Calculations on the hafnium titanium nickel silicide Hf2TiNi4Si4 (Immm) with DFT-r2SCAN yield a magnitude of C_Q(Ti) of 7.80 MHz, a highest pure quadrupole resonance frequency of titanium of 1.67 MHz, a principal EFG component V_zz at the Ni site of -2.26 ×10²¹ V/m², an EFG asymmetry parameter η at the Ni site of 0.73, a magnitude of C_Q(Ni) of 8.87 MHz and a highest pure quadrupole resonance frequency of nickel of 4.81 MHz.

Calculations on the lithium beryllium antimonide LiBeSb (P63mc) with DFT-r2SCAN yield a magnitude of C_Q(Be) of 0.128 MHz, a highest pure quadrupole resonance frequency of beryllium of 0.064 MHz, a principal EFG component V_zz at the Sb site of 2.65 ×10²¹ V/m², an EFG asymmetry parameter η at the Sb site of 0.00, a magnitude of C_Q(Sb) of 34.8 MHz and a highest pure quadrupole resonance frequency of antimony of 10.4 MHz.

With r2SCAN+rVV10, we obtain for the titanium tantalum selenide Ti3TaSe8 (R-3m) a magnitude of C_Q(Ta) of 1037 MHz and a highest pure quadrupole resonance frequency of tantalum of 222 MHz.

Calculations on the lanthanum copper aluminum sulfide LaCu2AlS4 (I222) with DFT-r2SCAN yield a magnitude of C_Q(Cu) of 41.0 MHz, a highest pure quadrupole resonance frequency of copper of 21.7 MHz, a principal EFG component V_zz at the Al site of 0.132 ×10²¹ V/m², an EFG asymmetry parameter η at the Al site of 0.58, a magnitude of C_Q(Al) of 0.469 MHz and a highest pure quadrupole resonance frequency of aluminum of 0.133 MHz.

Calculations on La2Pt2Ge (Immm) with DFT-r2SCAN yield a magnitude of C_Q(Ge) of 41.7 MHz and a highest pure quadrupole resonance frequency of germanium of 6.83 MHz.

Calculations on La2ZnGa intermetallic (P4/mmm) with DFT-r2SCAN yield a magnitude of C_Q(Zn) of 1.57 MHz, a highest pure quadrupole resonance frequency of zinc of 0.470 MHz, a principal EFG component V_zz at the Ga site of 1.29 ×10²¹ V/m², an EFG asymmetry parameter η at the Ga site of 0.00, a magnitude of C_Q(Ga) of 5.33 MHz and a highest pure quadrupole resonance frequency of gallium of 2.66 MHz.

Calculations on KZnSeF (P63mc) with DFT-r2SCAN yield a magnitude of C_Q(Zn) of 1.15 MHz, a highest pure quadrupole resonance frequency of zinc of 0.346 MHz, a principal EFG component V_zz at the Se site of -14.9 ×10²¹ V/m², an EFG asymmetry parameter η at the Se site of 0.00, a principal EFG component V_zz at the F site of 6.59 ×10²¹ V/m² and an EFG asymmetry parameter η at the F site of 0.00.

With DFT-r2SCAN, we obtain for RbLiSiH6 (P312) a magnitude of C_Q(Li) of 0.042 MHz, a highest pure quadrupole resonance frequency of lithium of 0.021 MHz, a principal EFG component V_zz at the Si site of 0.086 ×10²¹ V/m², an EFG asymmetry parameter η at the Si site of 0.00, a principal EFG component V_zz at the H site of 0.91 ×10²¹ V/m² and an EFG asymmetry parameter η at the H site of 0.33.